Calculated properties

We ran DD-RSH-CAM on P on Ga's site in CuAu-ordered GaAlAs2 (space group P-4m2) (an ordered alloy) and found that its shortest P–As bond length, q = +2 is 2.36 Å, its off-center displacement of P (charge state +2) is 0.01 Å, its shortest P–As bond length, q = +1 is 2.41 Å, its off-center displacement of P (charge state +1) is 0.01 Å, its shortest P–As bond length, q = 0 is 2.34 Å and its off-center displacement of P (charge state 0) is 1.36 Å.
We ran r2SCAN on a P interstitial defect in cubic AlAs (remark: the guest may have taken a host atom's site; this charge state isn't settled) and found that its shortest P–As bond length, q = +2 is 2.32 Å.
When a P interstitial defect in orthorhombic GeAsSe (space group Pnna) is calculated with HSE06 (remark: the guest may have taken a host atom's site), the shortest P–As bond length, q = +3 is 2.36 Å and the shortest P–As bond length, q = +2 is 2.35 Å.
When substitutional P on the Al site in cubic ordered In0.75Al0.25As (space group P-43m) (chemically ordered alloy) is calculated with DD-RSH-CAM, the shortest P–As bond length, q = +2 is 2.36 Å, the off-center displacement of P (charge state +2) is 0.01 Å, the shortest P–As bond length, q = 0 is 2.36 Å and the off-center displacement of P (charge state 0) is 1.39 Å.